When a Zn substitutional on Mn (next to 1 Fe, 8 Ni and 3 Pt) in orthorhombic Mn<sub>3</sub>FePt<sub>2</sub>Ni<sub>6</sub> in Pmm2, orthorhombic (1 out of 6) is calculated with r2SCAN meta-GGA, the electronic density of states near the Fermi level (within about 0.4 eV) is 0.575 states/eV per atom, the spin polarization near E<sub>F</sub> is -27.70 %, the total spin moment per cell is 33.02 μB and the maximum local spin moment is 3.706 μB.